When orthorhombic CaAg(001) on cubic AlAs(110) is calculated with r2SCAN+rVV10 with HSE06 band edges (remark: this method failed a lab check: a barrier's change between two metals on one substrate), the Schottky barrier Φn is 0.90 eV and the Schottky barrier Φp is 1.08 eV.
When δ-NbN(100) on cubic Ca3SnO(100) is calculated with r2SCAN+rVV10 with HSE06 band edges (remark: this method failed a lab check: a barrier's change between two metals on one substrate), the Schottky barrier Φn is 0.64 eV and the Schottky barrier Φp is -0.40 eV.
When Si(100) covered by YSi, with Mo segregation is calculated with r2SCAN with HSE06 band edges (remark: this method failed its lab check), the Schottky barrier Φn is 0.35 eV and the Schottky barrier Φp is 0.77 eV.
When N-terminated diamond(110) covered by Er3Si5 is calculated with r2SCAN with HSE06 band edges (remark: this method failed its lab check; 4f levels left out), the Schottky barrier Φn is 2.40 eV and the Schottky barrier Φp is 2.89 eV.